* Co4GaSe8 (space group F-43m), (001) surface, 15.0 Å film: HSEsol electron work function 5.8 eV
* ScAu5 (space group P-62m), (10-10) surface, 4.3 Å film: WC electron work function 4.9 eV
* Ca2Mg5Y (space group I4/mmm), (100) surface, 13.3 Å film: DFT-PBEsol electron work function 3.4 eV
* La4RuAu (space group C2/c), (110) surface, 13.9 Å film: vdW-DF2 electron work function 2.1 eV
* L10 PtHg, (110) surface, 4.2 Å film: WC electron work function 4.1 eV
* SrPtCuAs2 (space group P4/nmm), (100) surface, 8.7 Å film: r2SCAN+SOC electron work function 3.9 eV
* Fe5Co3 (space group I4/mmm), (100) surface, 4.0 Å film: DFT-PBEsol electron work function 4.9 eV
* Y2PTe (space group P63/mmc), (11-20) surface, 10.1 Å film: DFT-HSE06 electron work function 3.2 eV
* TaFeGe (space group P63mc), (11-20) surface, 6.1 Å film: DFT-PBEsol (remark: doubtful) electron work function 4.7 eV
* AgCu7 (space group I4/mmm), (100) surface, 5.5 Å film: DFT-HSE06 electron work function 4.3 eV
* Zr6In2N (space group Fm-3m), (111) surface, 15.4 Å film: DFT-PBEsol electron work function 4.2 eV
* Pd4Te (space group P-421c), (001) surface, 11.5 Å film: DFT-PBEsol electron work function 4.8 eV
* Rh5Ge2Si (space group Pbam), (100) surface, 13.4 Å film: HISS electron work function 4.6 eV
* Ba4Sr4Ca5 (space group I4/m), (101) surface, 5.5 Å film: DFT-r2SCAN electron work function 2.3 eV
* CrCuAl (space group P4/nmm), (100) surface, 8.8 Å film: HSE12s electron work function 3.8 eV
* Sc2Ag2C, (11-20) film, about 10 Å thick (on the ordered crystal's own axes), with Lu for the outermost Sc: DFT-PBEsol electron work function 3.0 eV